DFT results

PET-OMat-S (machine-learned potential) gives anti-ReO3 copper nitride (under biaxial strain of +2.25% in the (001) plane, other dimensions fixed) an energy relative to the unstrained cell of 12.29 meV/atom and a mean in-plane stress, positive in tension of 5.901 GPa. DFT (LDA) predicts that antiperovskite Sr3SnO (ε_biax = -2.4% in the (001) plane) has an energy relative to the unstrained cell of 12.37 meV/atom and a mean in-plane stress, positive in tension of -3.360 GPa. r²SCAN+SOC gives CsAgPo (P4/nmm, No. 129) (under biaxial strain of +3% in the (001) plane, other dimensions fixed) an energy relative to the unstrained cell of 7.491 meV/atom and a mean in-plane stress, positive in tension of 0.997 GPa. DFT (r2SCAN) gives kesterite-type CZTSe (ε_biax = -1% in the (001) plane) an energy relative to the unstrained cell of 1.067 meV/atom and a mean in-plane stress, positive in tension of -0.755 GPa. PET-OMAD-S (machine-learned potential) predicts that In4BiSb2Se (I-42m, No. 121) (ε_biax = +1% in the (100) plane) has an energy relative to the unstrained cell of 1.013 meV/atom and a mean in-plane stress, positive in tension of 0.484 GPa. SevenNet-l3i5 (machine-learned potential) predicts that MoPdNi2Ge2 (P4mm, No. 99) (ε = -1.5% along [001], all other strain components zero) has an energy relative to the unstrained cell of 2.607 meV/atom and a uniaxial stress, positive in tension of -4.127 GPa. PET-OMAD-S (machine-learned potential) predicts that InAl4Sb5 (I-4m2) (-0.8% biaxial strain in the (001) plane) has an energy relative to the unstrained cell of 0.892 meV/atom and a mean in-plane stress, positive in tension of -0.589 GPa. SevenNet-l3i5+D3(BJ) (machine-learned potential) gives Sc4Se3SCl4 (Fmm2, No. 42) (ε_biax = -1% in the (001) plane) an energy relative to the unstrained cell of 1.802 meV/atom and a mean in-plane stress, positive in tension of -1.238 GPa. DFT (PBEsol) gives TaAs (tantalum arsenide) (I41md, No. 109) (+1.5% [001] uniaxial strain) an energy relative to the unstrained cell of 2.000 meV/atom and a uniaxial stress, positive in tension of 2.401 GPa. mBEEF predicts that FrBiBr6 (R-3, No. 148) (under biaxial strain of +2.25% in the (11-20) plane, other dimensions fixed) has an energy relative to the unstrained cell of 1.572 meV/atom and a mean in-plane stress, positive in tension of 0.439 GPa. r²SCAN+D3(BJ) predicts that TiGeSi2O8 (Immm, No. 71) (ε_biax = +1.6% in the (001) plane) has an energy relative to the unstrained cell of 11.12 meV/atom and a mean in-plane stress, positive in tension of 12.29 GPa. DFT (r2SCAN) gives open-framework silicon (Si24) (Cmcm, No. 63) (-0.8% [010] uniaxial strain) an energy relative to the unstrained cell of 0.835 meV/atom and a uniaxial stress, positive in tension of -1.538 GPa. DFT (r2SCAN) predicts that K2RbBiF6 (R3, No. 146) (ε_biax = +3% in the (11-20) plane) has an energy relative to the unstrained cell of 3.301 meV/atom and a mean in-plane stress, positive in tension of 0.829 GPa. AM05 gives Si3Ge7 (R3m, No. 160) (ε_biax = -1% in the (0001) plane) an energy relative to the unstrained cell of 2.582 meV/atom and a mean in-plane stress, positive in tension of -1.883 GPa. GFN1-xTB (tight binding) gives NiSi2 (nickel disilicide) (Fm-3m, No. 225) (+3% [110] uniaxial strain) an energy relative to the unstrained cell of 0.554 meV/atom and a uniaxial stress, positive in tension of 0.474 GPa. r²SCAN+rVV10 predicts that γ-tellurium dioxide (-3.6% [100] uniaxial strain) has an energy relative to the unstrained cell of 4.074 meV/atom and a uniaxial stress, positive in tension of -2.407 GPa.